Calculations on an In atom (neighbours O at 2.13, 2.14, 2.17 and 2.33 Å; H at 1.74 Å; nearest metal Zn at 2.87 Å; 1.74 Å from the defect) at interstitial H (charge -1; as H on metal; nearest metals In at 1.7 Å, In at 3.0 Å, Ga at 3.2 Å, In at 3.3 Å and Zn at 3.6 Å) in underdense amorphous InGaZnO4 of density 4.75 g/cm³ with HSE06 ΔSCF on r2SCAN geometries (remark: not checked against measurements; a learned potential made the glass; usually not the lowest form at this charge; without the cell's charged background, about 0.2 eV higher per unit of positive charge) yield an In 3d binding energy relative to the average for indium in the defect-free film of -0.42 eV.